[hybrid DFT (HSE06)] Pb2SnS3, (100) film, about 8 Å thick ({110} on the underlying cubic axes), with Zn for the outermost Pb: electron affinity = 3.94 eV
[WC] A15 Mo3Al, Bi substitutional on Mo (BiMo), 16.7% Bi: density of states within about 0.4 eV of the Fermi energy = 0.784 states/eV per atom
[vdW-DF3-opt1] TiNb4C4 in I4/m, (001) surface, 8.9 Å film (remark: doubtful): density of states within about 0.2 eV of the Fermi energy = 0.356 states/eV per atom
[PET-OMat-S (machine-learned potential)] intermetallic RhCo3PtAg in Cm, #8, In substitutional on Ag (InAg), 1 in 6: ΔE_sub = -0.70 eV